Calculated properties

Formula; System; Functional; Remark; Result
reduced-density amorphous InGaZnO4 (ρ = 5.53 g cm⁻³); "Ga atom (bonded to 4 O; 3.15 Å from the defect) at an O vacancy holding two H (charge +2; as one H on metal and a hydroxyl; the missing O was bonded to 2 In, 1 Ga and 1 Zn; nearest metals Ga at 1.7 Å, Zn at 2.0 Å, In at 2.6 Å, In at 2.9 Å and Ga at 3.1 Å)"; r2SCAN; "not checked against measurements; a learned potential made the glass; without the cell's charged background, about 0.2 eV higher per unit of positive charge; with the core hole its sign may differ"; "initial-state gallium 1s core-electron binding energy minus its mean value in the film without defects 0.52 eV; change in the atom's initial-state Ga 1s binding energy on introducing the defect 0.19 eV"
(201)[010] symmetric tilt grain boundary in θ-CuAl2; -; PBEsol; not checked against measurements; interfacial work of separation 2.61 J m⁻²
orthorhombic (Pca2_1) Hf0.5Zr0.5O2(111) ferroelectric capacitor with Ru(0001) electrodes at zero bias; 6 cation planes thick, ordered alloy, hcp Ru strained to fit the film, abrupt single-domain model, polarization counted from cubic fluorite, with Nb in place of all the outermost cations and 1/2 O added for each outermost cation at its top interface, polarized away from the top interface, planes counted from the interface that the polarization points away from; r2SCAN+rVV10; not checked against measurements; "DOS at the Fermi level in cation layer 1 0.17 per eV per cation; DOS at the Fermi level in cation layer 2 0.0061 per eV per cation; DOS at the Fermi level in cation layer 3 0.00030 per eV per cation; DOS at the Fermi level in cation layer 4 0.00035 per eV per cation; DOS at the Fermi level in cation layer 5 0.0064 per eV per cation; DOS at the Fermi level in cation layer 6 0.13 per eV per cation"
an O vacancy with 2 N in place of 2 O beside it near the interface of amorphous SiO2 on amorphous InGaZnO4; 1.3 Å into the amorphous InGaZnO4 from interface 1; HSE06; "one site in one model; the defect moves or rebonds away from this site; includes a wider rearrangement of the stack; an unsure charge correction; this method missed its lab check"; (+3/+2) charge transition level above the a-InGaZnO4 VBM 1.49 eV
the reaction N(CH3)2* → CH3NCH2* + H* on Ni-terminated δ-Ni2Si(100) (axes b < a < c); -; harmonic transition-state theory on rev-vdW-DF2; this method missed its lab check on barriers; "lg(k_fwd/s⁻¹) at 200 °C 6.6; lg(k_fwd/s⁻¹) at 300 °C 7.8; lg(k_fwd/s⁻¹) at 400 °C 8.7; log10 of the reverse rate coefficient in s⁻¹ per surface site at 300 °C, for unit coverages of the reacting species 8.5"
diamond (carbon); Sc_C, +1 charge state, 1 × 10²⁰ defects per cm³, at 300 K within the relaxation time approximation, excluding scattering by free carriers; r2SCAN + T-matrix and Boltzmann transport; "this method missed its lab check on dopants that give free carriers; rough, as its electronic state depends on the k-points"; "phonon frequency at 50% thermal conductivity accumulation 5.9 THz; phonon mean-free-path threshold below which 50% of heat conduction occurs 530 nm"
amorphous Al2O3 film surface with an areal OH density of 7.2/nm²; "reaction Mo(MeCp)(CO)2(NO) → Mo(MeCp)(CO)(NO)* + CO (Mo(MeCp)(CO)2(NO) = dicarbonyl(methylcyclopentadienyl)(nitrosyl)molybdenum) at a full inhibitor layer of aniline (bound by aniline + OH* → C6H6N* + H2O; 4.5 per nm²), less one molecule per cell,, 1.11 nm² supercell, gas pressure 10 Pa"; transition-state theory on rev-vdW-DF2//r2SCAN+rVV10; "not checked against measurements; a higher saddle may lie on the way; from a constrained structure, not a true saddle; one patch of a glass that a learned potential made; the constraint may raise the top; the slab has a lower form; the true top may be higher; with estimated vibrations"; log10 of the surface reaction rate constant relative to the adsorbed state, k in s⁻¹, T = 250 °C -26.2
aqueous-phase [Co(NH3)4(OH)(H2O)]2+; singlet state, octahedral geometry; ωB97M-V/SMD//B3LYP-D4 with no outer waters; -; "highest occupied MO energy -10.199 eV; energy of the lowest unoccupied molecular orbital (which may be diffuse) 0.321 eV; continuum solvation energy -917.2 kJ mol⁻¹; dipole moment in the center-of-mass frame 9.18 D"